First-principles data

| crystal | space group | system | theory | remark | result |
|---|---|---|---|---|---|
| beta-gallium sesquioxide | - | Ga-site vacancy neighboring H at an interstitial site, 4-fold O-coordinated Ga site, mean distance 1.84 Å, total magnetic moment 2 μB for q = +2 and 1 μB for q = +1 | r²SCAN | the same atoms are lower as another defect; this method missed its lab check | (+2/+1) defect level above the top of the valence band 0.22 eV; (+2/+1) defect level below the bottom of the conduction band 2.81 eV |
| chlorine transfer to the surface (Si₂Cl₆* → SiCl₂SiCl₃* + Cl*) on Si-terminated TaSi₂(10-12) with an initial Si adatom density of 11.8 nm⁻² | - | supercell area of 1.53 nm² | harmonic transition-state theory on rev-vdW-DF2 | this method missed its lab check on clean surfaces' barriers; may be too fast, as any rise to the separated fragments isn't counted | 200 °C forward rate constant, log10(k/s⁻¹) 5.5; 300 °C forward rate constant, log10(k/s⁻¹) 6.7; 400 °C forward rate constant, log10(k/s⁻¹) 7.5; log10 of the reactive sticking coefficient at 300 °C -4.8 |
| α-aluminum(III) oxide | R-3c | Co at an interstitial site, defect charge 0, electron spin 1/2, point symmetry ~C1 | HSE | this charge is never the stable one | combined contribution of all aluminum atoms to the net spin magnetisation -0.11 electrons; combined contribution of all cobalt atoms to the net spin magnetisation 1.12 electrons; combined contribution of all oxygen atoms to the net spin magnetisation 0.00 electrons |
| hafnium zirconate | Pc | Si at the Hf position neighboring W at the Hf position, polar orthorhombic phase, Hf and Zr in alternate (001) planes, charge +1, spin 1/2, about C1 symmetry, nucleus: Zr with 7 O at 2.05 to 2.26 Å, 3.38 Å from the atom with the most spin | r2SCAN on HSE06 geometries | not checked against measurements | e²qQ/h (⁹¹Zr) -21.4 MHz |
| OH-terminated m-HfO₂(001) (7.6 bridging OH nm⁻²) | - | N atom (in C11H24HfN3; bonded to 2 C and Hf, and to Hf of the surface) of reacted HfCp(NMe2)3 (turned into C11H24HfN3 (with H from the slab, on Hf and O)), θ = 0.95 nm⁻² | r2SCAN on r2SCAN+rVV10 geometries | other products may be lower | initial-state Bader charge of N (no core hole) -1.28 e; Bader charge of N with the core hole (hole charge included) -1.20 e; number of electrons gained by the adsorbate on core-hole formation from Bader analysis, which overestimates the charge transfer 0.18 |
| (0001) surface of AlN with an F : top-Al ratio of 3 : 4 | - | ligand transfer F* + BCl3 → Cl* + BFCl2, which hands Cl to a top Al atom (originally bonded to 3 N and 3 F), 1.33 nm² supercell | transition-state theory on HSE06-D3(BJ)//r2SCAN+rVV10 | r2SCAN+rVV10 missed its lab check on barriers; a higher saddle may lie on the way; the polar slab has an unscreened field; the products lie above the transition state | log10 k_ads→TS (s⁻¹) at 150 °C, adsorbed state as reactant 6.1; log10 k_ads→TS (s⁻¹) at 250 °C, adsorbed state as reactant 7.5; log10 k_ads→TS (s⁻¹) at 350 °C, adsorbed state as reactant 8.4 |
| adsorbate-free Ir(111) | - | C atom (bonded to 2 H, N and C; one of 6 alike) of intact adsorbed Ta(NtBu)(NEt2)3, θ = 0.63 nm⁻² | PBEsol ΔSCF on r2SCAN+rVV10 geometries | its lab check passed, but had no case like this | C 1s core-level binding energy relative to EF (calibrated against one experimental peak) 284.87 eV |
| zinc-blende InP | F-43m | O on P's site next to P on In's site, charge +3, atom: P with 1 O at 1.52 Å and 3 P at 2.25 Å, part of the defect | r2SCAN ΔSCF | such values missed their lab check, which had only other elements; one k-point can split like atoms by about 0.3 eV | change in phosphorus 2p binding energy from its perfect-crystal value 4.20 eV; initial-state contribution to the P 2p core-level shift relative to the perfect crystal 3.64 eV; screening contribution to the P 2p binding-energy shift with respect to the pristine crystal 0.56 eV |
| Al(CH₃)F₂* dissociation to Al(CH₃)F* + F* at the (111) surface of platinum | - | - | optB88-vdW//rev-vdW-DF2 | this method puts whole depositions too far uphill; a bond is so stretched that an adsorbate may be little more than its pieces | reaction energy with each species adsorbed separately 1.54 eV |
| amorphous In-Zn oxide (In:Zn = 1:1) | - | Zn atom (bonded to 4 O at 1.89 to 2.00 Å), defect-free, quenched sample 7 | LAK on r2SCAN geometries | such values missed their lab check; a learned potential made the glass | ⁶⁷Zn quadrupolar coupling constant C_Q -22.1 MHz |
| molybdenum (100) (clean starting surface, added nitrogen coverage 5.1 nm⁻²) | - | recoil ejection of Mo from the surface, outward kick perpendicular to the surface on the Mo atom (9 Mo-Mo plus 2 Mo-N surface bonds, 0.44 Å below the top atom), 0.79 nm² supercell at 0 K | r²SCAN | this method missed its lab check on differences between elements' cohesive energies | ΔE for removal of neutral Mo to infinity (all atoms frozen) 7.63 eV |
| dissociation of adsorbed CH₂NH into CH₂N* and H* on Al-terminated ZrAl₃(110) (D0₂₃ structure) | - | - | r2SCAN+rVV10//rev-vdW-DF2 | the same calculation in rev-vdW-DF2 missed its lab check | activation energy from the adsorbed reactant 1.18 eV; ETS relative to the gas-phase reactant -0.73 eV |
| aqueous [SnI(H2O)5]⁺ | - | pentagonal pyramidal, singlet | B3LYP-D4/C-PCM with no outer waters | a structure keeps a stray imaginary mode | Sn–I bond length 2.928 Å; r_min(Sn–O_water) 2.538 Å; longest Sn–OH2 bond length 2.744 Å |
| single Al adatom at a B-type step on Al(111) with 50% Co in the edge row, at every other site | - | - | transition-state theory on r2SCAN+rVV10 with PBEsol's prefactor | this method missed its lab check on barriers; the adatom is metastable, as it's lower once it enters or rearranges the surface; the slab's magnetism may be an artefact; the clean slab's structure differs between functionals; the added element's arrangement is assumed; only a scale, as the barrier is under 3 kT | interlayer mass-transport rate per path, hopping mechanism, downward, at 250 °C 2.1e+11 s⁻¹; interlayer mass-transport rate per path, hopping mechanism, downward, at 400 °C 3.9e+11 s⁻¹ |
| amorphous multicomponent oxide with In, Ga and Zn cations in a mole ratio of 5:1:6 | - | Ga atom (bonded to 4 O at 1.85 to 1.90 Å), defect-free, melt-quenched sample 5 | r2SCAN with semicore states | such values missed their lab check; a learned potential made the glass; the sign means little, as η is near 1 | ⁷¹Ga C_Q 27.4 MHz |
| the aqueous oxidation of the Si-Sn bond of SiF3-SnH3 (a cluster model of SiGeSn) by H2O2 | - | 3 further explicit waters, etchant at 1 mol/L, multistep oxidation | ωB97M-V/SMD//B3LYP-D4 | this method missed its lab check | electronic energy of the first intermediate (adduct) relative to the separated reactants -26.4 kJ/mol; electronic energy change from the separated reactants to the second transition state, in which a new Si–O bond is formed -0.7 kJ/mol; E_elec rel. to isolated reactants (2nd intermediate, adduct) -7.1 kJ/mol; electronic energy of the third transition state relative to the separated reactants (Sn-O forms, Si-Sn breaks, O-O breaks and H transfer) 4.2 kJ/mol |
| adsorbate-free Rh(111) | - | band of the symmetric In-C stretch of CH3 bonded to In (one mode per cell) at the reacting site after the step InMe3 → InMe2* + Me*, 1.0 nm² surface cell | r2SCAN+rVV10 | not checked against measurements; the product may have lower forms | IR intensity per cell with the field normal to the surface 3.8 km/mol |
| monolayer Si₂STe in the SnS structure, Si and S on top, Si and Te at the bottom | - | in a form with the cell's two metals shifted opposite ways, on the polar form's lattice | r2SCAN+rVV10 | not checked against measurements; the gap closes away from the polar form, so it's sensitive to the k-mesh | ΔE vs. the polar structure 291.34 meV per 4-atom cell |
| amorphous multicomponent oxide with In, Ga and Zn cations in a mole ratio of 10:1:1 | - | O atom (bonded to 2 In, 1 Ga and 1 Zn; 3.88 Å from the defect) at interstitial H (charge -1; as H on metal; nearest metals In at 1.8 Å, Ga at 2.3 Å, In at 2.9 Å, In at 2.9 Å and In at 3.7 Å) | r²SCAN | not checked against measurements; a learned potential made the glass; usually not the lowest form at this charge; without the cell's charged background, about 0.2 eV higher per unit of positive charge; with the core hole its sign may differ | initial-state O 1s core-level binding energy shift relative to the O average in the defect-free film -0.30 eV; initial-state contribution to the O 1s binding energy shift, referenced to the same atom with no defect present -0.03 eV |
| the gas-phase dissociative electron attachment e⁻ + SeMe(NEt2) → SeMe + NEt2⁻ | - | - | ωB97M-V//ωB97X-D3(BJ) | not checked against measurements | thermodynamic threshold energy at 0 K 1.29 eV |
| F_O in amorphous In-Ga-Zn-O (In:Ga:Zn = 1:4:1) | - | O site, first coordination shell in the undefected structure: 2 Ga (1.81, 1.91 Å) + 1 In (2.12 Å) | HSE06 (relaxed in HSE06) | a learned potential made the glass; not checked against measurements; one site in one model | Fermi level, counted upwards from the conduction band minimum, at which the ion takes two electrons and parts into a neutral O vacancy and a distant ion (charge +1) 0.59 eV |
| monoclinic zirconium(IV) oxide | - | N at the O position neighboring Sc at the Zr position, ground-state configuration in each charge state | r²SCAN | not checked against measurements | ΔV_rel (q = +1, EF = EV) 2.1 Å3; trace of the relaxation volume tensor for q = +1, EF at the CBM 2.2 Å3 |
| cadmium(II) telluride | - | Ag at the Cd position neighboring Cl at the Te position, charge 0, atom: Ag with 3 Te at 2.71 Å, part of the defect | r2SCAN ΔSCF | such values missed their lab check, which had only other elements | Ag 3d binding energy minus that of silver substituting for cadmium in charge state -1 0.55 eV; initial-state component of the Ag 3d XPS chemical shift, referenced to silver substituting for cadmium in the -1 charge state 0.39 eV; core-hole screening contribution to the Ag 3d binding-energy shift with respect to substitutional Ag_Cd with charge -1 0.16 eV |
| amorphous In-Ga oxide (In:Ga = 2:1) | - | O atom (neighbours Ga at 1.97 Å (which has 5 O), Ga at 1.99 Å (4 O), In at 2.20 Å (5 O), In at 2.48 Å (5 O), In at 2.55 Å (6 O); 2.31 Å from the defect) at an O vacancy with one H 2.7 Å away (charge 0; as H on metal; the missing O was bonded to 2 In and 2 Ga; the metals nearest to the vacant site are In at 1.9 Å, Ga at 2.1 Å, In at 2.2 Å, Ga at 2.5 Å and Ga at 3.6 Å) | r²SCAN | a learned potential made the glass; this form is never the stable one in HSE06 | local s spin magnetization inside the PAW sphere 0.006 electrons; p-orbital spin population in the atom's PAW sphere 0.082 electrons |
| 4H-SiC(000-1) surface with each topmost C atom terminated by one H atom | - | etch step (*Si)CH3 + *Si-H → *Si-*Si + CH4(g) (CH4 leaving, with a neighbour's H; once the site has reacted with 2 H2), cell area 0.98 nm² | transition-state theory on rev-vdW-DF2//r2SCAN+rVV10 | r2SCAN+rVV10 missed its lab check on barriers; on the hexagonally stacked one of this polytype's two terraces | barrier-crossing rate constant at 25 °C, expressed as log10(k/s⁻¹) -4.6; barrier-crossing rate constant at 250 °C, expressed as log10(k/s⁻¹) 3.4; barrier-crossing rate constant at 600 °C, expressed as log10(k/s⁻¹) 7.7 |
| In substituting for one Ru atom in the first layer of the Ru(10-11) surface | - | - | r2SCAN+rVV10 on rescaled rev-vdW-DF2 geometries | the same calculation in rev-vdW-DF2 missed its lab check on pure metals | substitution energy of In for Ru (In referenced to gas-phase InH₃ minus 3/2 H₂, Ru to solid Ru) -3.69 eV; segregation energy relative to the equivalent site 4.4 Å below the surface (negative if this site is favored) -2.58 eV |
| heavily Lu-doped In₂O₃ (Ia-3) with 1.56% substitution on the In sublattice (4.8×10²⁰ cm⁻³) | - | neutral dopants periodically arranged on sites of symmetry 2 with 6-fold oxygen coordination, undoped lattice constants from r2SCAN, SOC omitted | LAK on r2SCAN geometries | not checked against measurements; another form is close in energy, and other methods may prefer it | host-band free-carrier count per dopant 0.00 |
| amorphous Ga-Zn-O with Ga:Zn = 1:2 | - | Zn atom (with a share of the trapped electrons; neighbours O at 1.94 and 1.94 Å; nearest metal Ga at 2.47 Å; 1.29 Å from the defect) at an O vacancy (charge 0; the missing O was bonded to 1 Ga and 2 Zn; nearest metals Zn at 1.3 Å, Ga at 1.6 Å, Zn at 2.2 Å, Zn at 3.4 Å and Ga at 3.4 Å) | HSE06 ΔSCF on r2SCAN geometries | not checked against measurements; a learned potential made the glass | XPS chemical shift ΔEb of the Zn 2p level relative to its mean in the defect-free film -0.03 eV |
| bare Au(111) substrate | - | ordered monolayer of the thiol C11H22S (R-SH → RS* + ½ H2, R = undec-10-enyl), packing density 3.92 molecules/nm², 2 per supercell | rev-vdW-DF2 | not checked against measurements; without the herringbone reconstruction | work function of the bare surface 5.49 eV |
| germanium | Fd-3m | Fe on Ge's site at the perfect screw dislocation, Burgers vector 1/2⟨110⟩, line along ⟨110⟩, core structure: glide set, reconstructed with a double period, one defect per 16.1 Å of line | HSE06 on r2SCAN geometries | the same calculation in r2SCAN missed its lab check in Si; an electronic state is unsure | dislocation binding energy for a Fermi level 0.17 eV above the valence band maximum, positive if attractive 0.94 eV; dislocation binding energy for a Fermi level 0.42 eV above the valence band maximum, positive if attractive 0.89 eV |
| tantalum heminitride | P-3m1 | free-standing 0.81 nm diameter [2-1-10] nanowire, modeled as a periodic Ta₈N₄ cell of 12 atoms | RPBE on rescaled r2SCAN geometries | - | electronic density of states at the Fermi energy, N(EF) 0.732 states/(eV atom) |
| amorphous In-Ga-O with In:Ga = 1:5 | - | Ga atom (bonded to 5 O; 3.66 Å from the defect) at interstitial H (charge -1; as H on metal; nearest metals Ga at 1.5 Å, Ga at 3.0 Å, Ga at 3.0 Å, Ga at 3.2 Å and Ga at 3.3 Å) | HSE06 on r2SCAN geometries | such values missed their lab check; a learned potential made the glass; usually not the lowest form at this charge | ⁷¹Ga C_Q 16.5 MHz |